Computed values

Task: estimate the LDA result for Al_{Ge} (site 5 of 5) in GeC in No. 156 (1 in 15) (remark: doubtful: it includes the strain energy of another functional's geometry).
Answer: energy of substitution 0.12 eV

Task: estimate the MS1 result for Si substituting for In (site 1 of 3) in ScInN2 in Pm (1 in 6) (remark: doubtful: it includes the strain energy of another functional's geometry).
Answer: energy of substitution 0.31 eV

Task: estimate the PET-OMat-S (machine-learned potential) result for Pd_{Pt} (site 1 of 3) in Yb3Pt4 in No. 148 (1 in 16).
Answer: energy of substitution 0.48 eV

Q: What does r²SCAN+rVV10 give for Au substituting for Pb (site 3 of 3) in Pb3Hf2SnO9 in P3m1 (1 in 9)?
A: The energy of substitution is 4.54 eV.